Crystal	System	Theory	Remark	Relaxation energy in charge state +4, from the equilibrium geometry of charge state +3 [eV]	Huang–Rhys factor in charge state +4, starting from the geometry of charge state +3	ħω_eff, charge state q = +4, along the +4/+3 configuration coordinate [meV]	Relaxation energy in charge state +3, from the equilibrium geometry of charge state +4 [eV]	Huang–Rhys factor in charge state +3, starting from the geometry of charge state +4	ħω_eff, charge state q = +3, along the +4/+3 configuration coordinate [meV]
baddeleyite-type hafnium dioxide	N atom occupying an O lattice site, O site in a shell of 3 Hf, mean radius 2.08 Å, charge states +4 and +3 with net moments of 1 μB and 0 μB respectively, the +3 state being metastable	HSE	it has rearranged away from the named sites; one charge is never the lowest (negative U); such values missed their lab check	1.78	54	30	1.79	39	42